DFT results

Compound & Case & Method & Remark & Bonded Pt–H distance [Å] & Lower end of the Pt–Pt bond-length range [Å] & max. Pt-Pt bond distance [Å] \\
\hline
adsorbate-free Pt(111) & surface Pt atom (bonded to H and 9 Pt; 0.1 Å above the adsorbate-free surface's top heavy atom) beside reacted AsH3 (split into As (on Pt) and 3 × H (on Pt)), coverage 0.94 per nm² & r2SCAN+rVV10 & other products may be lower & 1.54 & 2.72 & 2.87 \\